First-principles data

r2SCAN+rVV10 gives orthorhombic PuOBr2 (Immm) a formation energy of -2.25 eV/atom.
r2SCAN gives cubic BeCr2S4 (Fd-3m) a formation energy of -1.10 eV/atom.
r2SCAN+rVV10 gives tetragonal Pt(NH3)4Cl2 (I4/mmm) a formation energy of -0.55 eV/atom. Experimentally, (Pt(NH3)4)Cl2 (phase not stated) has a formation enthalpy of -728 kJ/mol, or -0.3971 eV/atom (298.15 K).
r2SCAN predicts that Sr3Au2Sn7 (P2/m) has a formation energy of -0.50 eV/atom.
r2SCAN+rVV10 gives RbKZn2P2 (P-3m1) a formation energy of -0.57 eV/atom.
r2SCAN predicts that cubic Ni2Zn11 (I-43m) has a formation energy of -0.17 eV/atom.
r2SCAN predicts that tetragonal Th2TlH4 (I4/mcm) has a formation energy of -0.52 eV/atom.
r2SCAN gives rhombohedral BaCo6S8 (R-3) a formation energy of -0.65 eV/atom.